Computed values

AgGaCl3Br (P1) by HISS -> V/N 33 Å3/atom
Cd₃Zn₃S₂Se₄ (#156) by r2SCAN (remark: without LO-TO splitting) -> top zone-centre optical mode 320 cm⁻¹